First-principles data

r2SCAN+rVV10 on r2SCAN geometries predicts that mode I cleavage on (111) in cubic sodium chloride (NaCl) in Fm-3m, no. 225 (interlayer spacing 1.62 Å at the cut, Na termination on one face and Cl on the other) (remark: not checked against measurements; may be of another magnetic state) has a peak traction (in rigid separation, estimated at r2SCAN's peak opening) of 12.7 GPa.
B2GP-PLYP-D3(BJ)//ωB97X-D3(BJ) gives the gas-phase dissociative ionization e⁻ + SnH2Me2 → SnHMe2 + H⁺ + 2 e⁻ (remark: not checked against measurements) a thermochemical threshold energy at 0 K of 16.74 eV.
r2SCAN gives an O atom (neighbours Zn at 1.95 Å (which has 4 O), Zn at 1.97 Å (4 O), In at 2.12 Å (6 O), In at 2.37 Å (6 O); 2.49 Å from the defect) at interstitial H (charge 0; as H on metal; nearest metals Zn at 1.8 Å, In at 2.4 Å, Zn at 2.6 Å, In at 2.7 Å and Zn at 2.8 Å) in amorphous InGaZnO4 with a low mass density of 5.24 g cm⁻³ (remark: a learned potential made the glass; the structure isn't a minimum in HSE06; this form is never the stable one in HSE06) an isotropic ¹⁷O hyperfine coupling of -33.1 MHz, a principal ¹⁷O hyperfine value (smallest in size) of -15.4 MHz, a principal ¹⁷O hyperfine value (middle in size) of -15.7 MHz and a principal ¹⁷O hyperfine value (largest in size) of -68.1 MHz.
r2SCAN+rVV10 predicts that a free-standing (101) film of 8 cation layers cut from polar orthorhombic (Pca21) HfO2 (polar axis c, at +3% biaxial strain, with 1 × (OH⁻ added on the positive face and H⁺ added on the negative face) per 39 Å² cell) (remark: not checked against measurements; sensitive to the arrangement of H; the k-mesh can miss a band edge) has an electron affinity (from the bulk band edge, polarization's positive face) of 2.84 eV and an electron affinity (from the bulk band edge, polarization's negative face) of 1.08 eV.